Formula  Symmetry  System  Method  Result
CdMnSe₂  Cm  -0.8% (001) biaxial strain  LDA  largest local magnetic moment (spin contribution) 4.039 Bohr magnetons
Ag₅PdAl₉  R3  +3.6% equibiaxial strain in (101̄0), other strain components zero  HSE06  DOS near EF (about ±0.4 eV) 0.272 states/eV per atom
Pb₇STe₆  R3̄m  -  MACE-MPA-0 (machine-learned potential)  volume 34 A^3/atom
Fe₄IrCoSi₂  P4̄m2  -  BLYP  computed bandgap energy 0.0 eV
TaNb₂W₅  Amm2  -  PET-MAD-S 1.6 (machine-learned potential)  heat of formation 0.0 eV per atom
Pb3Hg2S3Te2  I-4m2  on the lattice of Cd3Hg2S3Te2  HSE06  average distance from each atom to its closest neighbor 2.605 Å; average nearest-neighbor distance at the 4-coordinate Pb site 2.751 Å
Ge₂H₁₂B₂N₂  P2₁/c  at 3 gigapascals  r2SCAN+rVV10  computed bandgap energy 3.7 eV
C14H4S12  P-1  +2.4% biaxial strain in the (010) plane, other dimensions held  r2SCAN+D3(BJ)-ATM  E_strain 2.407 meV per atom; direction-averaged in-plane stress σip (positive for tension) 0.761 GPa
K2PdMg2Cl8  C2/m  -  PET-OMat-S (machine-learned potential)  volume 27 A^3/atom
Ti₃MoCo₂  P3̄m1  -  r²SCAN  volume 14 A^3/atom
W₄S₄Te₃Se  Cm  -2.4% strain applied along the [010] axis  rMS-RPBEl  computed bandgap energy 0.0 eV
Sr₃Fe₂O₄Cl₂  I4/mmm  -  r2SCAN+rVV10  heat of formation -2.5 eV per atom